Simulation summary

At the r2SCAN level, YSr2F8 (P-1) shows a calculated least direct gap slope with log volume of 4.14 eV, a log moment slope with log volume of 0.13 and a hydrostatic bulk modulus of 49.8 GPa. According to r2SCAN, In2CaF8 (C2/m) has a calculated least direct gap slope with log volume of -3.94 eV and a hydrostatic bulk modulus of 63.2 GPa. According to r2SCAN, half-Heusler AgMgSb has a calculated least direct gap slope with log volume of -3.01 eV and a hydrostatic bulk modulus of 54.5 GPa. According to r2SCAN, ZrCu4Se4 (I-42m) has a calculated least direct gap slope with log volume of -2.54 eV and a hydrostatic bulk modulus of 66.6 GPa. According to r2SCAN, NbSr2N3 (C2/c) has a calculated least direct gap slope with log volume of 0.35 eV and a hydrostatic bulk modulus of 76.9 GPa. According to r²SCAN+rVV10, Mo2WS6 (P-6m2) has a calculated least direct gap slope with log volume of -1.13 eV and a hydrostatic bulk modulus of 36.2 GPa. According to r²SCAN+rVV10, C14H8Cl4K2O5 (C2/c) has a calculated least direct gap slope with log volume of 0.19 eV and a hydrostatic bulk modulus of 16.5 GPa. According to r²SCAN+U, Fe6O7F5 (Pm) has a calculated least direct gap slope with log volume of 1.49 eV, a log moment slope with log volume of 0.15 and a hydrostatic bulk modulus of 125 GPa.